According to Stillinger-Weber (force field), ordered HgS0.75Se0.25 (space group P3m1) (remark: without LO-TO splitting) has a highest optical phonon frequency at Γ of 345 cm⁻¹.